Computed values

Si2CO6 (space group R-3) / r2SCAN / ΔHf -2.4 eV per atom
GeSiN2S (space group Pca21) / r2SCAN+rVV10 / ΔHf -0.7 eV per atom
InGaSe (space group P-3m1) / r2SCAN+rVV10 / ΔHf -0.4 eV per atom
Pd3C2 (space group P-1) / r2SCAN / ΔHf 0.1 eV per atom
BaAuGaSe3 (space group Pccn) / r2SCAN / ΔHf -1.1 eV per atom
SrZr2VN5 (space group Cmc21) / r2SCAN / ΔHf -1.3 eV per atom
TiRu2O6 (space group P42/mnm) / r2SCAN+U / ΔHf -1.8 eV per atom
RbLi3TiS4 (space group P-1) / HSEsol / ΔHf -1.5 eV per atom
ordered FeSn0.5Ge0.5 (space group P21212) / r2SCAN / ΔHf 0.1 eV per atom
Td-WSe2, non-spin-polarized / r2SCAN+rVV10 / ΔHf -0.5 eV per atom [lab value: WSe2 (P63/mmc): formation enthalpy = -190.2 kJ/mol, or -0.6571 eV/atom (298.15 K, third-law evaluation of vapour pressures at 1173-1423 K, uncertainty 10 kJ/mol, Knudsen effusion)]
B3O3N (space group P63/mmc) / r2SCAN / ΔHf -2.1 eV per atom
Al2Hf3N5 (space group P3m1) / r2SCAN / ΔHf -1.3 eV per atom